We ran LDA on In2Ga5N7 (R3m) (remark: doubtful: it includes the strain energy of another functional's geometry) and found that its heat of formation is -0.71 eV per atom.